Simulation summary

HSE06 ΔSCF on r2SCAN+rVV10 geometries predicts that a C atom (in CO2; bonded to 2 O, and to C of the surface) of reacted CO2 (turned into C2H3O2 (with CH3 from the slab, on Si)) on low-cristobalite SiO2 (101) facet carrying trimethylsilyloxy groups at 2.4/nm² and OH at 2.4/nm² (adsorbate coverage of 0.61 per nm²) (remark: not checked against measurements; one of several forms of this termination; other products may be lower; less sure, as electrons probably drifted into a level that the hole pulls down) has a core-level C 1s binding-energy shift (relative to C bonded to 2 O in gaseous CO2) of -3.57 eV.